Q: What does rev-vdW-DF2//r²SCAN+rVV10 give for the ligand transfer F* + SiBr4 → Br* + SiFBr3, which hands Br to the added Al atom (originally bonded to 5 F) on α-AlF₃(011̄2) with one extra AlF₃ formula unit (1.92 nm² surface cell) (remark: not checked against measurements)?
A: The adsorption energy E_ads prior to reaction, with negative values for exothermic adsorption is -0.57 eV, the reaction energy from the separated reactants to the adsorbed products, before desorption is -0.33 eV and the reaction energy ΔE = E(separated products) − E(separated reactants), lowest-energy surface structure found is -0.12 eV.